Q: What does LDA give for K2AgI3 (P-3m1)?
A: The harmonic mean of the directional hole effective masses is 0.912 m0, the Voigt–Reuss–Hill shear modulus is 8.75 GPa, the Young's modulus (Voigt–Reuss–Hill average) is 23.54 GPa, the elastic stiffness constant C11 is 35.10 GPa and the elastic stiffness constant C12 is 20.85 GPa.

Q: What does r²SCAN give for PbHgS2 (P3m1)?
A: The harmonic mean of the directional hole effective masses is 0.692 m0.

Task: estimate the PBE result for ZrOS (F-43m).
Answer: harmonic mean of the directional hole effective masses 0.563 m0

Q: What does PBEsol+D3(BJ) give for Al6PAs5 (P3m1)?
A: The harmonic mean of the directional hole effective masses is 0.256 m0.

Q: What does PBEsol give for HgCd4Te5 (I-4) (using the HgZn4Te5 cell parameters)?
A: The harmonic mean of the directional hole effective masses is 0.144 m0.

Q: What does PBE give for GaAl2N3 (P3m1) (remark: doubtful)?
A: The harmonic mean of the directional hole effective masses is 0.562 m0.

Task: estimate the PBE result for YSc2InN4 (R3m) (+0.75% (0001) biaxial strain) (remark: doubtful).
Answer: harmonic mean of the directional hole effective masses 0.554 m0

Q: What does PBEsol give for YSc2In2N5 (R3m) (under uniaxial strain of +1.5% in the [11-20] direction, other dimensions fixed)?
A: The harmonic mean of the directional hole effective masses is 0.413 m0, the strain-induced change in total energy is 2.899 meV atom⁻¹ and the uniaxial normal stress (compression negative) is 5.206 GPa.

Q: What does r²SCAN give for CdS (P3m1) (-3% (0001) biaxial strain)?
A: The harmonic mean of the directional hole effective masses is 0.389 m0, the strain-induced change in total energy is 14.99 meV atom⁻¹ and the average in-plane stress (tensile positive) is -3.005 GPa.
When unstrained CdS (phase not stated) is measured, the hole mass is 0.8 m_e (weighted average).

Task: estimate the PBEsol result for BaPb2Ti3O9 (Cmmm).
Answer: harmonic mean of the directional hole effective masses 0.620 m0

Q: What does r²SCAN give for Zr3TiO8 (Pmmm)?
A: The harmonic mean of the directional hole effective masses is 0.670 m0.

Task: estimate the PBEsol result for TiWO5 (I4mm) (on the lattice of SnWO5) (remark: doubtful).
Answer: harmonic mean of the directional hole effective masses 1.526 m0

Task: estimate the PBE result for MgPbZnS3 (P3m1).
Answer: harmonic mean of the directional hole effective masses 0.399 m0

Q: What does PBE give for Bi2FeInO6 (R3) (remark: doubtful)?
A: The harmonic mean of the directional hole effective masses is 1.997 m0.

Q: What does BLYP give for Sc2In2GaN5 (R3m) (-0.75% (0001) biaxial strain) (remark: doubtful)?
A: The harmonic mean of the directional hole effective masses is 0.485 m0.

Task: estimate the PBE result for Rb2FBr (P4/mbm) (-1% uniaxial deformation along [100]) (remark: doubtful).
Answer: harmonic mean of the directional hole effective masses 1.119 m0

Q: What does revPBE give for Mg2SSe (P-4m2) (remark: doubtful)?
A: The harmonic mean of the directional hole effective masses is 0.657 m0.

Q: What does PBE+D3 give for MgZnO2 (P3m1) (+1% biaxial strain in the (10-10) plane) (remark: doubtful)?
A: The harmonic mean of the directional hole effective masses is 0.760 m0.

Task: estimate the PBE result for Zn5S2Se3 (I-4m2) (+1.5% biaxial (100) strain at constant perpendicular cell length).
Answer: harmonic mean of the directional hole effective masses 0.264 m0, strain-induced change in total energy 4.002 meV atom⁻¹ and average in-plane stress (tensile positive) 2.060 GPa

Task: estimate the PBEsol result for Sc2InGaO6 (P-6m2).
Answer: harmonic mean of the directional hole effective masses 1.099 m0

Q: What does PBEsol give for Rh2O3 (R-3c)?
A: The harmonic mean of the directional hole effective masses is 2.096 m0.

Task: estimate the r2SCAN+rVV10 result for WMoSe4 (Pmma).
Answer: harmonic mean of the directional hole effective masses 0.914 m0

Task: estimate the r²SCAN result for CdSnSi2O6 (C2/c) (+2.4% biaxial (001) strain at constant perpendicular cell length).
Answer: harmonic mean of the directional hole effective masses 1.539 m0, strain-induced change in total energy 8.906 meV atom⁻¹ and average in-plane stress (tensile positive) 4.682 GPa

Task: estimate the r²SCAN result for SnGeSiO6 (P2) (remark: doubtful).
Answer: harmonic mean of the directional hole effective masses 2.964 m0

Task: estimate the WC result for Sr2ZnH6 (I4/mmm).
Answer: harmonic mean of the directional hole effective masses 0.250 m0

Task: estimate the r²SCAN result for La3BiO4Cl4 (I4mm).
Answer: harmonic mean of the directional hole effective masses 1.958 m0

Task: estimate the r²SCAN result for NaTaSO2 (P4/mmm) (+1% (110) biaxial strain) (remark: doubtful).
Answer: harmonic mean of the directional hole effective masses 0.563 m0

Q: What does PBEsol give for an ultrathin sheet of BiSc3Se3Te3?
A: The harmonic mean of the directional hole effective masses is 0.349 m0.

Q: What does RPBE give for zincblende InP (+2% uniaxial deformation along [111])?
A: The harmonic mean of the directional hole effective masses is 0.083 m0, the strain-induced change in total energy is 3.008 meV atom⁻¹ and the uniaxial normal stress (compression negative) is 1.945 GPa.
In experiments on unstrained InP (F-43m), the hole mass is 0.6 m_e (298 K, density-of-states).

Q: What does PBE give for GaBP2 (P3m1)?
A: The harmonic mean of the directional hole effective masses is 0.325 m0.

Task: estimate the PBEsol result for Sr3ZrHfTiO9 (Amm2) (pressure: 5 GPa).
Answer: harmonic mean of the directional hole effective masses 1.280 m0

Q: What does LDA give for CuAu-ordered GaAlN2 (P-4m2)?
A: The harmonic mean of the directional hole effective masses is 0.520 m0.